Computed values

Within RPBE-D3(0) on r2SCAN+rVV10 geometries, one N2 molecule on free-standing graphene with a six-atom hole (one ring) (in its physisorption well) (remark: the molecule can also react with the sheet) is found to have a size of the largest atomic moment that opposes the main one (in its PAW sphere) of 0.52 μB and a size of the largest atomic moment (in its PAW sphere) of 0.52 μB.